Calculated properties

Within r²SCAN, Sn₂Ir₂La in I4/mmm, No. 139 (on the lattice of LaIr2Ga2) is found to have an elastic stiffness constant C33 of 393.9 GPa, an elastic stiffness constant C44 of 76.32 GPa, a VRH Poisson's ratio of 0.379, an aggregate compressional wave velocity V_P of 5.040 km s⁻¹, a shear sound speed (polycrystalline) of 2.227 km s⁻¹ and a Θ_D (elastic) of 281.3 K.